CuIn2GeO6 (space group P-6m2) | MACE-MPA-0 (machine-learned potential) | frequency of the lowest Γ-point optical mode (negative values denote imaginary frequencies) 68.48 cm⁻¹
CdSiMoO6 (space group P312) | vdW-DF-C09 | frequency of the lowest Γ-point optical mode (negative values denote imaginary frequencies) -51.04 cm⁻¹
L10 CoNi | SevenNet-0 (machine-learned potential) | frequency of the lowest Γ-point optical mode (negative values denote imaginary frequencies) 177.5 cm⁻¹
ordered NiGe0.25Si0.75 (space group Pm) | PET-OMat-S (machine-learned potential) | frequency of the lowest Γ-point optical mode (negative values denote imaginary frequencies) 137.6 cm⁻¹
δ-TiH2 (space group Fm-3m), at 6 GPa | GGA-PBE | frequency of the lowest Γ-point optical mode (negative values denote imaginary frequencies) 1170 cm⁻¹
Cs2CdS2O6 (space group R-3m) | MACE-MPA-0+D3(BJ) (machine-learned potential) | frequency of the lowest Γ-point optical mode (negative values denote imaginary frequencies) 72.05 cm⁻¹
CuPt-ordered In0.5Ga0.5As (space group R3m), -1.5% biaxial strain in the (0001) plane, other dimensions held | GGA-PBE | frequency of the lowest Γ-point optical mode (negative values denote imaginary frequencies) 46.40 cm⁻¹
gamma-molybdenum monocarbide | r²SCAN | frequency of the lowest Γ-point optical mode (negative values denote imaginary frequencies) 500.9 cm⁻¹
ScGa3O6 (space group R3) | MACE-MPA-0 (machine-learned potential) | frequency of the lowest Γ-point optical mode (negative values denote imaginary frequencies) 148.0 cm⁻¹
ordered Ga0.5Al0.5 (space group R-3m) | GGA-PBEsol (remark: doubtful: the k-mesh, or the interpolation on it, may be too coarse) | frequency of the lowest Γ-point optical mode (negative values denote imaginary frequencies) 91.73 cm⁻¹
MgZn2Se3 (space group P3m1) | GGA-PBEsol | frequency of the lowest Γ-point optical mode (negative values denote imaginary frequencies) 43.14 cm⁻¹ | mean high-frequency relative permittivity 6.465 | polarization-averaged long-wavelength refractive index 2.543
fluorite-type cobalt disilicide (space group Fm-3m), -1% biaxial strain in the (001) plane | GGA-PBEsol | frequency of the lowest Γ-point optical mode (negative values denote imaginary frequencies) 331.3 cm⁻¹